Formula, Symmetry, Case, Method, E_surf [J m⁻²]
ZrLiSiAs, P4/nmm, "(100) surface, 3.6 Å film", GGA-PBEsol, 1.51